Calculated properties

formula & system & functional & remark & Zn 2p XPS binding energy shift vs. the mean over Zn atoms in the defect-free film [eV] \\
\hline
amorphous Ga-Zn oxide (Ga:Zn = 1:2) & Zn atom (with a share of the trapped electrons; neighbours O at 1.95, 1.99 and 2.17 Å; nearest metal Zn at 2.49 Å; 1.84 Å from the defect) at an O vacancy (charge 0; the missing O was bonded to 4 Zn; nearest metals Zn at 1.5 Å, Zn at 1.5 Å, Zn at 1.8 Å, Ga at 2.9 Å and Zn at 3.0 Å) & LAK ΔSCF on r2SCAN geometries & not checked against measurements; a learned potential made the glass & -0.39 \\